{"compound": "Mo(110) with 3.6 F per nm² on its terrace", "system": "etch step *MoO2F + *F → MoO2F2(g) (the Mo is an adatom, and takes F from the terrace), 1.12 nm² cell", "method": "r2SCAN+rVV10", "remark": "the initial surface has a lower form", "ZPVE correction to the reaction energy to the isolated products [eV]": 0.03}
{"compound": "Si0.5Ge0.5(100)-(2×1), with one F on each dimer atom", "system": "etch step (*Si)GeF3 + *Si-F → *Si + *Si + GeF4(g) (GeF4 leaving, with a neighbour's F; once the site has reacted with 2 F2), at a site where one Ge atom starts bonded to F at 1.70, F at 1.74, F at 1.75, Si at 2.38 Å, 1.22 nm² cell", "method": "r2SCAN+rVV10", "remark": "one random arrangement of the alloy; other bonds change too", "ZPVE correction to the reaction energy to the isolated products [eV]": -0.06}